Calculated properties

When a C atom (in C12H14Hf; bonded to 3 C and Hf; C-C 1.41 to 1.49 Å, C-Hf 2.61 Å) of the adsorbed product of the step O-H* + O-Hf(MeCp)2(OMe)* → (O)2Hf(MeCp)2* + MeOH (earlier: Hf(MeCp)2Me(OMe) binds at O-H and loses Me as CH4) on monoclinic HfO2(-111) hydroxylated to 2.3 bridged and 2.3 terminal OH groups/nm² (surface coverage 0.76 nm⁻²) is calculated with HSE06 ΔSCF on r²SCAN+rVV10 geometries (remark: not checked against measurements; the product may have lower forms), the core-level C 1s binding-energy shift (relative to C bonded to 3 C and Hf in gaseous Hf(MeCp)2Me(OMe)) is 0.14 eV.
When a C atom (bonded to 3 H and N; one of 8 alike) of intact adsorbed Sn(NMe2)4 on hydroxylated monoclinic ZrO2(-111) surface (4.5 bridging OH/nm²) (surface coverage 0.75 nm⁻²) is calculated with r²SCAN ΔSCF on r²SCAN+rVV10 geometries (remark: not checked against measurements; a bond of the surface opens), the ΔBE(C 1s) relative to C bound to 3 H and N in TDMASn vapor is -1.20 eV, the C 1s core-level shift in the initial-state approximation, referenced to C bonded to 3 H and N in gaseous tetrakis(dimethylamino)tin is 0.10 eV and the relaxation contribution to the C 1s BE shift relative to C bonded to 3 H and N in the free Sn(NMe2)4 molecule is -1.30 eV.